- Se for Si in plane 5 (site 8, with 4 Si as neighbours) at a contact of amorphous Ti0.50Si0.50 on Si, wide sample 1: HSE06 (VASP, unrelaxed) segregation energy with respect to a bulk site -0.27 eV, change in electron Schottky barrier height -0.474 eV
- Σ = 13 (134) boundary in molybdenum: LDA (SIESTA, unrelaxed, basis: single-ζ polarised, mesh ang: 28, reach ang: 9, transmission mesh ang: 130) area-specific resistance 0.703 fΩ m²
- oxygen on a monolayer of Pd on Ru(0001), after 30 L of O2 at 200 K: r2SCAN (VASP) incremental adsorption energy per atom for the last O atoms -0.91 eV, average oxygen chemisorption energy -0.91 eV
- insertion Al(CH₃) + H₃C–SiH₃ → H₃C–Al(CH₃)–SiH₃: MP2 (PySCF, basis: jun-cc-pV(Q+d)Z) overall reaction energy -116.64 kJ mol⁻¹
- P dopant occupying Si site 1 in layer 2 of an amorphous Ni₀.₅₀(Si,Ge)0.50 contact to Si₀.₅Ge₀.₅ (3 Ge and 1 Si nearest neighbors, sample 4): r2SCAN (VASP, relaxed) segregation energy with respect to a bulk site -1.02 eV, change in electron Schottky barrier height -0.265 eV, V_doped − V_undoped -1.35 Å^3
- O/Ag(111) (ε = +2%): BEEF-vdW (VASP, free layers: 2, k points: 12, layers: 4) adsorption energy of oxygen at a coverage of 1/4 ML -0.34 eV, ν(O–surface) at 1/4 ML coverage 324 1/cm
- substitutional P on Si site 3 (4 Ti and 2 Si neighbors) in layer 1 of the a-Ti₀.₅₀(Si,Ge)0.50/Si₀.₅Ge₀.₅ interface (sample 6): r2SCAN (VASP, unrelaxed, cells: 2, k points: 2) segregation energy with respect to a bulk site -1.49 eV, change in electron Schottky barrier height -0.064 eV
- As substituting for Si in plane 5 (site 8, 4 Si neighbors) at the a-Ti₀.₅₀Si₀.₅₀/Si interface, wide sample 1: r2SCAN (our DFT code, on VASP's structure) segregation energy with respect to a bulk site -0.24 eV, change in electron Schottky barrier height -0.337 eV
- H₃Si–Br bond activation via Ga(OH) insertion: CCSD(T) at the basis limit binding energy (BE) of the intermediate complex 14.16 kJ mol⁻¹, insertion barrier ΔE‡ 88.47 kJ mol⁻¹, overall reaction energy -60.41 kJ mol⁻¹
- O* on Pt_ML/Ru(0001) after O₂ exposure (1 L, T = 450 K): kinetic Monte Carlo on r2SCAN (VASP) O* coverage 0.00 ML
- oxygen on Cu(111) at -2% strain: BEEF-vdW (Quantum ESPRESSO, free layers: 2, k points: 16, layers: 6) adsorption energy of oxygen at a coverage of 1/4 ML -1.33 eV, adsorption-induced work-function shift ΔΦ at θ = 1/4 ML 1.06 eV
- Sb for Si in plane 4 (site 3, with 4 Si as neighbours) at a contact of amorphous Ni0.50Si0.50 on Si, sample 4: HSE06 + spin-orbit coupling segregation energy with respect to a bulk site -0.71 eV, change in electron Schottky barrier height -1.145 eV